## hafnium tantalum tungsten carbide Hf2Ta2WC5 (R-3m), neutral point defect V_C (next to 3 Ta and 3 W), 40-atom supercell
v2-sregTM results
DOS near EF (about ±0.4 eV): 0.271 states/eV per atom

## PtSTe (P21/m), neutral S-on-Pt antisite, 24-atom cell
HSE06 hybrid DFT results
DOS near EF (about ±0.4 eV): 0.186 states/eV per atom

## SrScPd2Al (I-4m2), neutral Sr interstitial, 25-atom cell
DFT (PBEsol) results
DOS near EF (about ±0.4 eV): 0.705 states/eV per atom

## intermetallic CaGa2Sn (Pnma)
v2-sregTM results
DOS near EF (about ±0.4 eV): 0.264 states/eV per atom

## intermetallic Y2Pd4GaSn3 (C222), point defect Pt_Pd (site 2 of 3), sublattice concentration 1/12
r2SCAN meta-GGA results
DOS near EF (about ±0.4 eV): 0.472 states/eV per atom

## tantalum silicide TaSi2 (P3112)
r2SCAN+D3(BJ) results
DOS near EF (about ±0.4 eV): 0.282 states/eV per atom

## YRh2GaSi (P4/nmm), neutral Si vacancy, 30-atom cell
r2SCAN meta-GGA results
DOS near EF (about ±0.4 eV): 0.500 states/eV per atom

## barium palladium phosphide BaPdP (P213), neutral point defect C_i, 24-atom supercell
HSE06 hybrid DFT results
DOS near EF (about ±0.4 eV): 0.354 states/eV per atom